Computed values

GaAlSb2 in R3m, at 600 K by r²SCAN+rVV10 -> phonon thermal conductivity along the a axis 17 W/(m K), κ_ph ∥ b 17 W/(m K), κ_lat (c axis) 16 W/(m K)
orthorhombic Na2O7Si2Zn2 in Ama2, at 600 K by r2SCAN -> κ_L 1.5 W/(m K), isotopically pure lattice thermal conductivity 1.5 W/(m K), κ_ph with boundary scattering for 100 nm grains 1.4 W/(m K), phononic thermal diffusivity 0.50 mm²/s, volumetric specific heat at constant volume 3.02 MJ/(m³ K), heat-capacity-weighted anharmonic linewidth-to-frequency ratio in percent 6.5
rhombohedral CsO6Te2 in R-3m, at 600 K by r2SCAN -> κ_L 1.5 W/(m K), isotopically pure lattice thermal conductivity 1.5 W/(m K), κ_ph with boundary scattering for 100 nm grains 1.4 W/(m K), phononic thermal diffusivity 0.60 mm²/s, volumetric specific heat at constant volume 2.46 MJ/(m³ K), heat-capacity-weighted anharmonic linewidth-to-frequency ratio in percent 5.6
orthorhombic F3OW in P212121, at 300 K by r²SCAN+U -> κ_L 2.4 W/(m K), isotopically pure lattice thermal conductivity 2.4 W/(m K), κ_ph with boundary scattering for 100 nm grains 1.9 W/(m K), phononic thermal diffusivity 0.97 mm²/s, volumetric specific heat at constant volume 2.51 MJ/(m³ K), heat-capacity-weighted anharmonic linewidth-to-frequency ratio in percent 2.4
tetragonal AlGaMgO4 in P4122, at 600 K by r2SCAN -> phonon thermal conductivity along the a axis 11 W/(m K), κ_ph ∥ b 11 W/(m K), κ_lat (c axis) 12 W/(m K)
Lu2MnS4 thiospinel, at 300 K by r2SCAN -> κ_L 7.8 W/(m K), isotopically pure lattice thermal conductivity 7.8 W/(m K), κ_ph with boundary scattering for 100 nm grains 3.0 W/(m K), phononic thermal diffusivity 4.7 mm²/s, volumetric specific heat at constant volume 1.65 MJ/(m³ K), heat-capacity-weighted anharmonic linewidth-to-frequency ratio in percent 1.8
Bi2AsS2 in C2/m, at 600 K by r²SCAN+rVV10 -> phonon thermal conductivity along the a axis 0.61 W/(m K), κ_ph ∥ b 1.6 W/(m K), κ_lat (c axis) 0.69 W/(m K)
hexagonal MoSSe3W in P-6m2, at 600 K by r²SCAN+rVV10 -> phonon thermal conductivity along the a axis 33 W/(m K), κ_ph ∥ b 33 W/(m K), κ_lat (c axis) 0.81 W/(m K)
monoclinic Ag2SeTe3Y2 in Cm, at 300 K by r²SCAN+rVV10 -> κ_L 0.83 W/(m K), isotopically pure lattice thermal conductivity 0.83 W/(m K), κ_ph with boundary scattering for 100 nm grains 0.65 W/(m K), phononic thermal diffusivity 0.57 mm²/s, volumetric specific heat at constant volume 1.44 MJ/(m³ K), heat-capacity-weighted anharmonic linewidth-to-frequency ratio in percent 6.7
monoclinic AsBaO6V in P21/c, at 300 K by r2SCAN -> phonon thermal conductivity along the a axis 1.2 W/(m K), κ_ph ∥ b 1.7 W/(m K), κ_lat (c axis) 2.1 W/(m K)
KNaLaTaO5 in P4/nmm, at 300 K by r2SCAN -> phonon thermal conductivity along the a axis 3.0 W/(m K), κ_ph ∥ b 3.0 W/(m K), κ_lat (c axis) 1.9 W/(m K)
orthorhombic CaO6PdPt2 in Cmmm, at 300 K by r2SCAN -> κ_L 45 W/(m K), isotopically pure lattice thermal conductivity 46 W/(m K), κ_ph with boundary scattering for 100 nm grains 18 W/(m K), phononic thermal diffusivity 17 mm²/s, volumetric specific heat at constant volume 2.58 MJ/(m³ K), heat-capacity-weighted anharmonic linewidth-to-frequency ratio in percent 0.54
rhombohedral AlInO6Zn3 in R3m, at 300 K by r2SCAN -> phonon thermal conductivity along the a axis 31 W/(m K), κ_ph ∥ b 31 W/(m K), κ_lat (c axis) 15 W/(m K)
marcasite-type NiSe2 in Pnnm, at 600 K by r2SCAN -> κ_L 5.0 W/(m K), isotopically pure lattice thermal conductivity 5.2 W/(m K), κ_ph with boundary scattering for 100 nm grains 4.0 W/(m K), phononic thermal diffusivity 2.3 mm²/s, volumetric specific heat at constant volume 2.19 MJ/(m³ K), heat-capacity-weighted anharmonic linewidth-to-frequency ratio in percent 2.2
rhombohedral B2K2O6Zr in R-3m, at 300 K by r2SCAN -> phonon thermal conductivity along the a axis 4.8 W/(m K), κ_ph ∥ b 4.8 W/(m K), κ_lat (c axis) 2.3 W/(m K)
orthorhombic BaGeSe4Zn in Ama2, at 600 K by r²SCAN+rVV10 -> phonon thermal conductivity along the a axis 0.72 W/(m K), κ_ph ∥ b 0.85 W/(m K), κ_lat (c axis) 1.4 W/(m K)